* Ga2TeS in P-3m1, No. 164, P-3m1 chemical order, 17% hetero-pairs: DFT-LDA energy relative to the P-3m1 order with 0% unlike pairs 0.180 meV/atom